First-principles data

Within HSE, Al1 B1 In1 P3 (space group Cm) is found to have a mean atomic volume of 19 Å³/atom. Within SevenNet-l3i5 (machine-learned potential), CdZnSe2 (space group R3m) (+1% biaxial strain in the (0001) plane) is found to have a mean atomic volume of 27 Å³/atom.